We ran DFT (LDA) on Si1 Sn1 [No. 119] and found that its density of states within about 0.2 eV of the Fermi level is 0.395 states/eV per atom and its mean Fermi velocity is 12.65 10⁵ m/s. We ran DFT (LDA) on Al2 As1 Sb1 [No. 115] (uniaxial strain ∥ [100]: -3%, transverse dimensions constant) and found that its hole mass (harmonic mean over directions) is 0.207 m_e, its energy relative to the unstrained cell is 9.055 meV/atom and its uniaxial stress, positive in tension is -3.897 GPa.